DFT results

Crystal, Space group, Case, Method, Remark, Result
one Ga adatom on free-standing monolayer 1H-MoS₂ with one Mo replaced by Nb, -, -, HSE06+rVV10 on r2SCAN+rVV10 geometries, the same calculation in r2SCAN+rVV10 missed its lab check, "E_sheet + E_free atom − E_sheet+atom at the most stable site 3.53 eV; transition-state energy relative to the isolated atom, for passage through the sheet 2.40 eV; relative energy of the deepest site (zero: adatom on pristine sheet) -2.02 eV; transition-state energy of through-layer migration, adatom on the pristine layer as reference 3.91 eV"
tetragonal intermetallic CuAl₂, I4/mcm, "Ti-F pair (Ti on Al's site and interstitial F), θ phase structure, 96-site supercell, 1.90 Å apart, sharing no host neighbours, F beside 1 Al", RPBE on rescaled r2SCAN geometries, "not checked against measurements; the interaction reaches far, so further shells and periodic images may matter", binding energy Eb (positive values indicate an attractive interaction) -0.296 eV
one Ti atom on free-standing monolayer 1H-MoS2 with a vacancy of one Mo and all its six S neighbours, -, -, rev-vdW-DF2 on r2SCAN+rVV10 geometries, the same calculation in r2SCAN+rVV10 missed its lab check; the empty opening is metastable, E_sheet + E_free atom − E_sheet+atom at the most stable site 7.45 eV; relative energy of the deepest site (zero: adatom on pristine sheet) -4.73 eV
single K atom on free-standing ML 1T-PtSe₂ with a top-bottom Se vacancy pair at the shortest possible separation, -, -, RPBE on r2SCAN+rVV10 geometries, the same calculation in r2SCAN+rVV10 missed its lab check, "E_sheet + E_free atom − E_sheet+atom at the most stable site 2.43 eV; transition-state energy relative to the isolated atom, for passage through the sheet 0.29 eV; relative energy of the deepest site (zero: adatom on pristine sheet) -0.99 eV; transition-state energy of through-layer migration, adatom on the pristine layer as reference 1.73 eV"
cubic Al, Fm3̄m, "Ti-N pair (Ti on Al's site and interstitial N), 108-site supercell, 1.92 Å apart, sharing 3 host neighbours, N beside 3 Al", r²SCAN, "not checked against measurements; the interaction reaches far, so further shells and periodic images may matter", binding energy Eb (positive values indicate an attractive interaction) -0.138 eV
one K atom on free-standing monolayer GaS with one S vacancy in the upper face, -, -, HSE06+rVV10 on r2SCAN+rVV10 geometries, the same calculation in r2SCAN+rVV10 missed its lab check, E_sheet + E_free atom − E_sheet+atom at the most stable site 2.22 eV; relative energy of the deepest site (zero: adatom on pristine sheet) -1.00 eV
single Ti atom on freestanding 1H-WS₂ monolayer with an S divacancy formed by removing the top and bottom S atoms of one column, -, -, HSE06+rVV10 on r2SCAN+rVV10 geometries, the same calculation in r2SCAN+rVV10 missed its lab check, "E_sheet + E_free atom − E_sheet+atom at the most stable site 4.38 eV; transition-state energy relative to the isolated atom, for passage through the sheet -0.12 eV; relative energy of the deepest site (zero: adatom on pristine sheet) -2.73 eV; transition-state energy of through-layer migration, adatom on the pristine layer as reference 1.53 eV"
single Ir adatom on suspended single-layer 1H-MoS₂ in which one vertical S pair is replaced by O, -, -, RPBE on r2SCAN+rVV10 geometries, the same calculation in r2SCAN+rVV10 missed its lab check; a site away from the opening is lower, E_sheet + E_free atom − E_sheet+atom at the most stable site 1.80 eV; relative energy of the deepest site (zero: adatom on pristine sheet) 0.64 eV
"one Mo atom on free-standing monolayer 1H-MoS2 with a 21.8° tilt boundary of pentagons and heptagons, with Mo-Mo bonds", -, -, r2SCAN+rVV10, this method missed its lab check, "E_sheet + E_free atom − E_sheet+atom at the most stable site 4.80 eV; transition-state energy relative to the isolated atom, for passage through the sheet -4.18 eV; adsorption energy at the most stable site relative to bulk Mo, negative if more stable than the bulk 1.19 eV; ΔETS for passing through the sheet (ref. bulk Mo) 1.82 eV; relative energy of the deepest site (zero: adatom on pristine sheet) -3.62 eV; transition-state energy of through-layer migration, adatom on the pristine layer as reference -3.00 eV"
Cu, Fm-3m, "W-O pair (W on Cu's site and interstitial O), 108-site supercell", PBEsol on rescaled r2SCAN geometries, not checked against measurements, Eb of the most stable configuration found (Eb > 0 for attraction) 0.695 eV
Li (single atom) / free-standing 1L h-BN with tetravacancy (1 B + 3 adjacent atoms missing), -, -, HSE06+rVV10 on r2SCAN+rVV10 geometries, the same calculation in r2SCAN+rVV10 missed its lab check, E_sheet + E_free atom − E_sheet+atom at the most stable site 1.31 eV; relative energy of the deepest site (zero: adatom on pristine sheet) -1.18 eV
one Hf adatom on defective free-standing monolayer 1T-PtSe₂ (one Pt vacancy), -, -, HSE06+rVV10 on r2SCAN+rVV10 geometries, the same calculation in r2SCAN+rVV10 missed its lab check; may not be converged; the atom pulls one of the sheet's from its place; a much deeper state that heals the lattice may be missing, E_sheet + E_free atom − E_sheet+atom at the most stable site 13.26 eV
lone tungsten adatom on suspended monolayer 1H-WS₂ with one oxygen dopant replacing an S atom of the upper face, -, -, rev-vdW-DF2 on r2SCAN+rVV10 geometries, the same calculation in r2SCAN+rVV10 missed its lab check; a lower state that displaces an atom of the sheet isn't counted, E_sheet + E_free atom − E_sheet+atom at the most stable site 3.87 eV; relative energy of the deepest site (zero: adatom on pristine sheet) -2.24 eV
lone silver adatom on suspended monolayer 1H-MoS₂ with a molybdenum monovacancy, -, -, r2SCAN+rVV10, this method missed its lab check, "E_sheet + E_free atom − E_sheet+atom at the most stable site 3.72 eV; transition-state energy relative to the isolated atom, for passage through the sheet -3.69 eV; adsorption energy at the most stable site relative to bulk Ag, negative if more stable than the bulk -0.56 eV; ΔETS for passing through the sheet (ref. bulk Ag) -0.53 eV; relative energy of the deepest site (zero: adatom on pristine sheet) -2.86 eV; transition-state energy of through-layer migration, adatom on the pristine layer as reference -2.82 eV"
"single Cr adatom on suspended graphene containing a H-passivated divacancy, one H on each of its 4 edge atoms", -, -, r2SCAN+rVV10, this method missed its lab check; a lower state that displaces an atom of the sheet isn't counted, "E_sheet + E_free atom − E_sheet+atom at the most stable site 0.78 eV; adsorption energy at the most stable site relative to bulk Cr, negative if more stable than the bulk 2.97 eV; relative energy of the deepest site (zero: adatom on pristine sheet) -0.36 eV"
one Zn atom on a free-standing trigonal-prismatic (1H) MoS₂ monolayer missing one S atom from its upper face, -, -, rev-vdW-DF2 on r2SCAN+rVV10 geometries, the same calculation in r2SCAN+rVV10 missed its lab check, "E_sheet + E_free atom − E_sheet+atom at the most stable site 0.51 eV; transition-state energy relative to the isolated atom, for passage through the sheet 4.43 eV; relative energy of the deepest site (zero: adatom on pristine sheet) -0.36 eV; transition-state energy of through-layer migration, adatom on the pristine layer as reference 4.58 eV"
one Mo atom on free-standing monolayer 1T-HfS2 with one S vacancy in the upper face, -, -, rev-vdW-DF2 on r2SCAN+rVV10 geometries, the same calculation in r2SCAN+rVV10 missed its lab check, "E_sheet + E_free atom − E_sheet+atom at the most stable site 4.34 eV; transition-state energy relative to the isolated atom, for passage through the sheet -1.93 eV; relative energy of the deepest site (zero: adatom on pristine sheet) -0.19 eV; transition-state energy of through-layer migration, adatom on the pristine layer as reference 2.22 eV"
"single V atom on S-deficient freestanding monolayer 1T-SnS₂, one S atom removed from the top surface", -, -, HSE06+rVV10 on r2SCAN+rVV10 geometries, the same calculation in r2SCAN+rVV10 missed its lab check, "E_sheet + E_free atom − E_sheet+atom at the most stable site 6.13 eV; transition-state energy relative to the isolated atom, for passage through the sheet -3.52 eV; relative energy of the deepest site (zero: adatom on pristine sheet) -2.08 eV; transition-state energy of through-layer migration, adatom on the pristine layer as reference 0.53 eV"
single Li atom on free-standing ML 1T-PtS₂ with a top-bottom S vacancy pair at the shortest possible separation, -, -, RPBE on r2SCAN+rVV10 geometries, the same calculation in r2SCAN+rVV10 missed its lab check; the empty opening is metastable, "E_sheet + E_free atom − E_sheet+atom at the most stable site 2.70 eV; transition-state energy relative to the isolated atom, for passage through the sheet -1.26 eV; relative energy of the deepest site (zero: adatom on pristine sheet) -0.86 eV; transition-state energy of through-layer migration, adatom on the pristine layer as reference 0.58 eV"
"one Mn atom on free-standing monolayer h-BN with a 21.8° tilt boundary of pentagons and heptagons, with N-N bonds", -, -, r2SCAN+rVV10, this method missed its lab check, "E_sheet + E_free atom − E_sheet+atom at the most stable site 1.13 eV; transition-state energy relative to the isolated atom, for passage through the sheet 0.73 eV; adsorption energy at the most stable site relative to bulk Mn, negative if more stable than the bulk 2.32 eV; ΔETS for passing through the sheet (ref. bulk Mn) 4.18 eV; relative energy of the deepest site (zero: adatom on pristine sheet) -0.96 eV; transition-state energy of through-layer migration, adatom on the pristine layer as reference 0.89 eV"
one Cu adatom on free-standing monolayer 1H-MoS₂ with one Mo replaced by Nb, -, -, HSE06+rVV10 on r2SCAN+rVV10 geometries, the same calculation in r2SCAN+rVV10 missed its lab check, "E_sheet + E_free atom − E_sheet+atom at the most stable site 3.30 eV; transition-state energy relative to the isolated atom, for passage through the sheet 1.72 eV; relative energy of the deepest site (zero: adatom on pristine sheet) -1.93 eV; transition-state energy of through-layer migration, adatom on the pristine layer as reference 3.09 eV"
Ag, Fm-3m, "In-Pd pair (In on Ag's site and Pd on Ag's site), 108-site supercell, 2.79 Å apart, on lattice sites 2.90 Å apart, sharing 4 host neighbours", PBEsol on rescaled r2SCAN geometries, the same calculation in r2SCAN missed its lab check on indium's pairs in Cu and Ag, binding energy Eb (positive values indicate an attractive interaction) 0.111 eV
single Pd atom on freestanding pristine monolayer 1T-ZrS₂, -, -, r2SCAN+rVV10, this method missed its lab check, "E_sheet + E_free atom − E_sheet+atom at the most stable site 3.95 eV; adsorption energy at the most stable site relative to bulk Pd, negative if more stable than the bulk 0.49 eV"
single Mo atom on free-standing ML 1T-PtSe₂ with a top-bottom Se vacancy pair at the shortest possible separation, -, -, HSE06+rVV10 on r2SCAN+rVV10 geometries, the same calculation in r2SCAN+rVV10 missed its lab check; a lower state that displaces an atom of the sheet isn't counted, E_sheet + E_free atom − E_sheet+atom at the most stable site 4.50 eV; relative energy of the deepest site (zero: adatom on pristine sheet) -2.93 eV